optB86b-vdW run on monolayer H-MoTe2 on a polar monolayer of α-In2Se3-type Ga2Te3, 2×2 on √3×√3 cells, rotated by 30°, the polar layer strained to fit, as the polar layer's dipole switches from away from H-MoTe2 to toward it (remark: not checked against measurements; rough, as the gap is nearly or fully closed) finished: shift of the electrostatic potential in the vacuum above relative to that in the vacuum below = 1.317 V, change in the valence band offset (H-MoTe2's edge minus the polar layer's) = -0.575 eV, change in the conduction band offset (H-MoTe2's edge minus the polar layer's) = -0.604 eV, change in the mean electrostatic potential at H-MoTe2's atoms relative to the polar layer's = 0.571 V
HSE06 ΔSCF run on amorphous Al2O3 film on amorphous InGaZnO4, O atom (bonded to 2 Al at 1.70 to 1.71 Å with an angle of 143°; 2.8 Å from the defect's centre; 2.1 Å into the amorphous Al2O3 from the interface) at an O vacancy with added N (charge 0; spin moment 1 μB; 1.4 Å into the amorphous Al2O3 from the interface) in a stack (remark: atoms' shifts narrowly missed their lab check; one small model of the interface; the mean of any spin-split line) finished: O 1s chemical shift from the average binding energy in the bulk-like region of the amorphous Al2O3 in the absence of the defect = -1.07 eV
r2SCAN+rVV10 run on a single Nb adatom on W(110) (remark: this method missed its lab check on metal adatoms) finished: adsorption energy relative to the free atom (negative = bound) = -6.407 eV
r²SCAN run on h-boron nitride (P63/mmc, No. 194), carbon–boron complex (C(N)–B(N)), at the measured lattice, charge -1 (remark: such values missed their lab check, which had only other elements) finished: initial-state chemical shift of the boron 1s binding energy for one atom 1.0 Å from the centre of the defect, referenced to the perfect lattice = -3.14 eV, initial-state chemical shift of the boron 1s binding energy for one atom 1.2 Å from the centre of the defect, referenced to the perfect lattice = -4.52 eV, initial-state chemical shift of the boron 1s binding energy for one atom 1.9 Å from the centre of the defect, referenced to the perfect lattice = -2.03 eV, initial-state chemical shift of the boron 1s binding energy for one atom 2.0 Å from the centre of the defect, referenced to the perfect lattice = -2.84 eV, initial-state chemical shift of the boron 1s binding energy for one atom 2.6 Å from the centre of the defect, referenced to the perfect lattice = -1.85 eV, initial-state chemical shift of the boron 1s binding energy for one atom 2.7 Å from the centre of the defect, referenced to the perfect lattice = -2.02 eV
HSE06 on r2SCAN geometries run on amorphous In-Zn-O with In:Zn = 2:1, O atom (of a hydroxyl; neighbours In at 2.27 Å (which has 6 O), In at 2.31 Å (4 O), In at 2.32 Å (6 O); H at 0.983 Å; 0.98 Å from the defect) at interstitial H (charge -1; as a hydroxyl; nearest metals Zn at 2.4 Å, In at 2.6 Å, In at 2.7 Å, Zn at 2.8 Å and In at 2.9 Å) (remark: such values missed their lab check; a learned potential made the glass; it may ionize in a larger cell; metals trap two of the electrons, and in HSE06 such forms are almost never as stable as charge +1; includes a lasting rearrangement of the glass) finished: C_Q(¹⁷O) = -4.99 MHz, quadrupole asymmetry parameter η = 0.56
r2SCAN on HSE06 geometries run on β-gallium oxide, gallium vacancy (V(Ga)), charge +1, spin 1, on the Ga site with 4 O at a mean 1.84 Å, about C1 symmetry, nucleus: O with 1 O at 1.31 Å and 1 Ga at 2.17 Å, 6.62 Å from the atom with the most spin (remark: a lower, rearranged state exists; the state is in doubt; in a test radical the isotropic part was over 25% off the all-electron value) finished: isotropic part of the ¹⁷O hyperfine tensor = -39.5 MHz, A_dip(¹⁷O) (A∥ = A_iso + 2A_dip) = -48.7 MHz
r2SCAN+rVV10 run on Ge(110) covered with hydrogen except at the reacting site, band of the symmetric Ge-B stretch of BH2 bonded to two Ge (one mode per cell) at the reacting site after the step B2H6(g) → BH3* + BH3(g) (at two bonded surface atoms (bare Ge and bare Ge)), 1.4 nm² cell (remark: the product may have lower forms) finished: harmonic vibrational wavenumber ν̃ = 428 cm⁻¹, ν̃_harm with H replaced by ²H = 408 cm⁻¹
transition-state theory on ωB97M-V//r2SCAN+rVV10 run on HfF4(100), ligand transfer F* + HBr → Br* + HF, which hands Br to a top Hf atom (originally bonded to 6 F), 1.52 nm² cell (remark: r2SCAN+rVV10 missed its lab check on barriers; a lower path may exist; the products lie above the transition state) finished: log10 of the rate per empty site in s⁻¹ for gas-phase reactant at 1 Torr crossing the barrier at 150 °C = 1.5, log10 of the rate per empty site in s⁻¹ for gas-phase reactant at 1 Torr crossing the barrier at 250 °C = 1.6, log10 of the rate per empty site in s⁻¹ for gas-phase reactant at 1 Torr crossing the barrier at 350 °C = 1.7, common logarithm of the elementary-step rate constant in s⁻¹ at 150 °C, referenced to the adsorbed state = 5.1, common logarithm of the elementary-step rate constant in s⁻¹ at 250 °C, referenced to the adsorbed state = 6.6, common logarithm of the elementary-step rate constant in s⁻¹ at 350 °C, referenced to the adsorbed state = 7.6
HSE06 run on Al7GaN8 (Cm, No. 8), argon interstitial defect (Ar(i)), an ordered alloy (remark: the guest may have taken a host atom's site; this charge state isn't settled) finished: closest argon–aluminum distance, charge state +3 = 2.43 angstrom
HSE06 run on O on C's site with added H near the interface of nitrided SiO2 on the polar faces of 4H-SiC, 6.8 Å into the 4H-SiC from interface 1, the Si face, (0001), of 4H-SiC against nitrided SiO2 (remark: one site in one model; not checked against measurements) finished: binding energy of H relative to a free H atom (positive if bound), charge state +2 before and after binding = -0.66 eV
PBEsol run on α-cristobalite SiO2(101) with 4.9 single silanols per nm², band of the O-H stretch of OH bonded to Hf (the 3rd highest in wavenumber of 3 such; one mode per cell) at the reacting site before the step Hf-O-H* + AlMe3 → Hf-O-AlMe2* + CH4 (earlier: HfCl4 binds at O-H and loses Cl as HCl, then H2O replaces the grafted group's Cl with OH, releasing HCl (three times)), 1.6 nm² cell (remark: not checked against measurements) finished: I_IR per cell (E ⊥ surface) = 23 km/mol
r2SCAN+rVV10 run on (001)-oriented ferroelectric PbZr0.5Ti0.5O3 film (P4mm) sandwiched between short-circuited rhodium-terminated RhAl(001) electrodes, 16 cation planes thick, ending in (Zr,Ti)O2 below and PbO above, ordered alloy, CsCl-type RhAl strained to fit the film, abrupt single-domain model, polarized away from the top interface (remark: not checked against measurements; the electrode is strained by up to 5.2%; a band edge is near the Fermi level in r2SCAN+rVV10, so carriers may spill into the film) finished: out-of-plane electric field in the film (negative when opposite to the polarization) = -5.1 MV/cm
r2SCAN+rVV10 run on CF2 on AlN(10-10) with full OH coverage of the top Al atoms and full H coverage of the top N atoms (one per atom), coverage 1.08 per nm², reacted: CHOF2 (with OH from the surface, on Al) (remark: not checked against measurements; the surface is metastable, as it has a lower form; other products may be lower) finished: reactive adsorption energy E_ads vs. gas-phase adsorbate (more negative = stronger binding) = -1.52 eV
r2SCAN+rVV10 run on hydroxylated monoclinic HfO2(-111), with 2.3 terminal OH and 2.3 bridging OH per nm², reaction O-Sn(NMe2)3* + H2O → O-Sn(NMe2)2(OH)* + HNMe2 (co-reactant's ligand exchange; following O-H* + Sn(NMe2)4 → O-Sn(NMe2)3* + HNMe2; the grafted Sn is bonded to two O of the surface), 1.31 nm² cell finished: d_Sn-O (new bond, final state) = 2.07 angstrom
r2SCAN+rVV10 run on M-phase (P21/c) ZrO2 (-111) film with 6 layers of metal ions and vacuum on both sides, bare, doped with 1 Mg for Zr and 1 O vacancy per 44 Å² cell, dopants in the outermost cation layer (remark: not checked against measurements) finished: mean CN_eff(Mg) = 3.9, ⟨d_bond⟩ of Mg = 2.030 angstrom, average atoms-in-molecules (AIM) charge on magnesium = 1.70 e, closest Mg-to-O-vacancy distance = 2.39 angstrom, avg. bond-vector change (far from dopants) = 0.01 angstrom
HSE06 run on IGZO (InGaZnO4) (P2/m, No. 10), magnesium–lithium complex (Mg(Zn)–Li(Zn)), Ga and Zn ordered in rows, charge +1, spin 1, about Cs symmetry, nucleus: Ga with 5 O at 1.87 to 2.12 Å, 1.92 Å from the atom with the most spin, mean of 2 alike (remark: the isotropic part lacks core polarization) finished: A_iso(⁶⁹Ga) = -41.2 MHz, dipolar hyperfine coupling T(⁶⁹Ga) (A∥ = A_iso + 2T) = -0.60 MHz